When VLiNaF6 in P312, #149 is calculated with r²SCAN, the mean density of states in a window of roughly ±0.2 eV centred on EF is 0.855 states/eV per atom, the spin polarization near the Fermi level is 100 % and the maximum spin magnetic moment on a single atom is 1.016 μ_B.
We ran rMS-RPBEl on FeHfBa2O6 in Fm-3m, #225 and found that its mean density of states in a window of roughly ±0.2 eV centred on EF is 0.439 states/eV per atom, its spin polarization near the Fermi level is -100 % and its maximum spin magnetic moment on a single atom is 1.641 μ_B.
We ran vdW-DF-cx on Ag3Pt4 in I4/mmm, #139 and found that its mean density of states in a window of roughly ±0.2 eV centred on EF is 1.021 states/eV per atom.
When Ni2Pt2Fe3Mn3 in P4mm, #99 (at 6 GPa) is calculated with optB88-vdW, the mean density of states in a window of roughly ±0.2 eV centred on EF is 0.844 states/eV per atom, the spin polarization near the Fermi level is -9.44 % and the maximum spin magnetic moment on a single atom is 3.395 μ_B.
We ran GGA-PBEsol on shandite-type In2Ni3Se2 (+1% biaxial strain in the (0001) plane) and found that its mean density of states in a window of roughly ±0.2 eV centred on EF is 0.550 states/eV per atom, its energy difference ΔE with respect to the unstrained lattice is 1.482 meV atom⁻¹ and its average in-plane stress (σxx + σyy)/2 (tensile > 0) is 1.459 GPa.
When Zn2GaAl in C2/m (+2.4% biaxial strain in the (001) plane, other dimensions held) is calculated with LDA (remark: doubtful: the k-mesh, or the interpolation on it, may be too coarse), the mean density of states in a window of roughly ±0.2 eV centred on EF is 0.311 states/eV per atom and the avg. Fermi velocity vF is 13.41 10⁵ m/s.
When Ta6FeBi2 in P-62m (on the lattice of Ta6FeSb2) is calculated with HSE, the mean density of states in a window of roughly ±0.2 eV centred on EF is 0.456 states/eV per atom.
We ran GGA-PBEsol on CrRb3Se4 in I-43m, #217 and found that its mean density of states in a window of roughly ±0.2 eV centred on EF is 0.520 states/eV per atom, its spin polarization near the Fermi level is 99.99 % and its maximum spin magnetic moment on a single atom is 1.115 μ_B.
When CuAl2-type NiTa2 is calculated with HSE, the mean density of states in a window of roughly ±0.2 eV centred on EF is 0.671 states/eV per atom.
When Zr2WTaC4 in R-3m, #166 is calculated with GGA-PBEsol, the mean density of states in a window of roughly ±0.2 eV centred on EF is 0.298 states/eV per atom.
We ran GGA-PBEsol on HoSeH in P-6m2 (remark: not the ground state) and found that its mean density of states in a window of roughly ±0.2 eV centred on EF is 2.305 states/eV per atom, its avg. Fermi velocity vF is 0.390 10⁵ m/s, its spin polarization near the Fermi level is -96.32 % and its maximum spin magnetic moment on a single atom is 3.766 μ_B.
When Al3PtRu2 in P4/mmm, #123 (at 20 GPa) is calculated with PBEsol+SOC, the mean density of states in a window of roughly ±0.2 eV centred on EF is 0.449 states/eV per atom.
We ran r²SCAN on PmPo in Fm-3m, #225 and found that its mean density of states in a window of roughly ±0.2 eV centred on EF is 0.617 states/eV per atom and its avg. Fermi velocity vF is 7.756 10⁵ m/s.
When MoPtSe4 in C2/m, #12 is calculated with LDA, the mean density of states in a window of roughly ±0.2 eV centred on EF is 0.546 states/eV per atom.
We ran r²SCAN on Heusler GaCo2Fe (at 6 GPa) and found that its mean density of states in a window of roughly ±0.2 eV centred on EF is 0.329 states/eV per atom, its avg. Fermi velocity vF is 5.580 10⁵ m/s, its spin polarization near the Fermi level is 10.87 %, its isotropic shear modulus μ (Hill approximation) is 117.0 GPa, its Young's modulus (Voigt–Reuss–Hill average) is 300.5 GPa and its C11 is 322.2 GPa.
When In2NiYb in Cmcm, #63 is calculated with AM05, the mean density of states in a window of roughly ±0.2 eV centred on EF is 0.448 states/eV per atom.
We ran rev-vdW-DF2 on 1T-titanium disulfide and found that its mean density of states in a window of roughly ±0.2 eV centred on EF is 0.187 states/eV per atom, its avg. Fermi velocity vF is 2.866 10⁵ m/s, its isotropic shear modulus μ (Hill approximation) is 31.38 GPa, its Young's modulus (Voigt–Reuss–Hill average) is 75.27 GPa, its C11 is 143.9 GPa and its C12 is 28.67 GPa.
We ran GGA-PBEsol on CoPdGeSi3 in R3m (on the lattice of CoNiGeSi3) and found that its mean density of states in a window of roughly ±0.2 eV centred on EF is 0.156 states/eV per atom, its isotropic shear modulus μ (Hill approximation) is 47.97 GPa, its Young's modulus (Voigt–Reuss–Hill average) is 134.8 GPa, its C11 is 310.5 GPa, its C12 is 186.1 GPa and its C13 is 207.0 GPa.
We ran GGA-PBEsol on GaInFe2Mn4 in Pmmm, #47 and found that its mean density of states in a window of roughly ±0.2 eV centred on EF is 0.960 states/eV per atom, its spin polarization near the Fermi level is 0.95 %, its isotropic shear modulus μ (Hill approximation) is 57.87 GPa, its Young's modulus (Voigt–Reuss–Hill average) is 152.2 GPa, its maximum spin magnetic moment on a single atom is 2.500 μ_B and its Poisson's ratio νH in the Hill approximation is 0.316.
We ran rev-vdW-DF2 on ruthenium(III) iodide (RuI3) in P6_3/mcm, #193 (+4.5% shear strain between [0001] and [1-100]) and found that its mean density of states in a window of roughly ±0.2 eV centred on EF is 0.955 states/eV per atom, its energy difference ΔE with respect to the unstrained lattice is 1.142 meV atom⁻¹ and its shearing stress is 0.275 GPa.
We ran HISS on Cu3Ag in Pmm2 and found that its mean density of states in a window of roughly ±0.2 eV centred on EF is 0.220 states/eV per atom.
We ran MS2 on GaIn2P2As in Immm, #71 (at 5 GPa) and found that its mean density of states in a window of roughly ±0.2 eV centred on EF is 0.476 states/eV per atom.
When Ga2Ni4La3 in C2/m, #12 (+1.6% biaxial strain in the (100) plane) is calculated with rMS-RPBEl, the mean density of states in a window of roughly ±0.2 eV centred on EF is 0.761 states/eV per atom.
We ran r²SCAN on AlGa3N3Sb in Pm, #6 and found that its mean density of states in a window of roughly ±0.2 eV centred on EF is 0.164 states/eV per atom.
When Y4N3 in R-3m, #166 (at 8 GPa) is calculated with GGA-PBEsol, the mean density of states in a window of roughly ±0.2 eV centred on EF is 0.218 states/eV per atom.
When manganese tetraboride (MnB4) in Immm, #71 (+4.5% shear strain between [001] and [100]) is calculated with LDA, the mean density of states in a window of roughly ±0.2 eV centred on EF is 0.208 states/eV per atom, the spin polarization near the Fermi level is -2.93 % and the maximum spin magnetic moment on a single atom is 0.493 μ_B.
We ran TM on Pt3AuY2 in P4mm, #99 (remark: doubtful) and found that its mean density of states in a window of roughly ±0.2 eV centred on EF is 0.417 states/eV per atom.
We ran GGA-PBEsol on Co2NiCu in P21/m (+1.5% uniaxial strain along [100]) and found that its mean density of states in a window of roughly ±0.2 eV centred on EF is 1.056 states/eV per atom, its spin polarization near the Fermi level is -68.00 %, its maximum spin magnetic moment on a single atom is 1.663 μ_B, its energy difference ΔE with respect to the unstrained lattice is 1.932 meV atom⁻¹ and its uniaxial stress (tension positive) is 3.795 GPa.
When NpCo2 in Fd-3m (+2.25% biaxial strain in the (001) plane) is calculated with LDA, the mean density of states in a window of roughly ±0.2 eV centred on EF is 1.963 states/eV per atom, the spin polarization near the Fermi level is 49.06 %, the maximum spin magnetic moment on a single atom is 1.917 μ_B, the energy difference ΔE with respect to the unstrained lattice is 8.704 meV atom⁻¹ and the average in-plane stress (σxx + σyy)/2 (tensile > 0) is 4.596 GPa. In experiments on unstrained NpCo2 (cubic Laves phase (MgCu2 type), Fd-3m), the ordered moment is 0.5 μB (for Np, neutron diffraction or Mössbauer).
We ran GGA-PBEsol on RuCo3Ni3 in R3m and found that its mean density of states in a window of roughly ±0.2 eV centred on EF is 1.343 states/eV per atom, its spin polarization near the Fermi level is -52.72 % and its maximum spin magnetic moment on a single atom is 1.714 μ_B.
When Cu2SrO3 in Cmmm, #65 (+3% uniaxial strain along [001]) is calculated with HSE, the mean density of states in a window of roughly ±0.2 eV centred on EF is 0.191 states/eV per atom.
We ran r²SCAN on cobalt monoboride (CoB) in P-6m2, #187 and found that its mean density of states in a window of roughly ±0.2 eV centred on EF is 0.400 states/eV per atom and its avg. Fermi velocity vF is 2.259 10⁵ m/s.